First-principles data

When yttrium selenate (Y₂(SeO₄)₃) (space group R3̄c) is calculated with DFT (r2SCAN), the theoretical density is 3.06 g/cc.
When Na₃Sc₂B₃O₉ (space group R3̄c) is calculated with DFT (r2SCAN), the theoretical density is 2.62 g/cc.
We ran DFT (r2SCAN) on Pt₃Ni₄ (space group R3) and found that its theoretical density is 15.1 g/cc.
When RhSr₃O₆ (space group C2/m) is calculated with DFT (r2SCAN), the theoretical density is 5.23 g/cc.
We ran DFT (r2SCAN) on Ga₂AuPtSr (space group P4/nmm) (remark: elastically unstable) and found that its theoretical density is 10 g/cc.
When GaGeF₅ (space group Immm) is calculated with DFT (r2SCAN), the theoretical density is 3.98 g/cc.
When Ga₂BaSb₂O₇ (space group R32) is calculated with DFT (r2SCAN), the theoretical density is 4.84 g/cc.
When Ti₂SiP₃ (space group P4̄m2) is calculated with DFT (r2SCAN), the theoretical density is 4.19 g/cc.